[r2SCAN+rVV10] α-cristobalite SiO₂(101) surface with 4.9 single silanol groups per nm², C atom (in C5H5Ru; bonded to H, 2 C and Ru; one of 5 alike) of the adsorbed product of the step O-H* + RuCp2 → O-Ru(C5H5)* + CpH, surface coverage 0.61 nm⁻² (remark: the product may have lower forms): length of the C–H bond = 1.08 Å, r(C-C) = 1.44 Å, length of the C–Ru bond = 2.08 Å, perpendicular height above the outermost heavy atom of the adsorbate-free substrate = 1.7 Å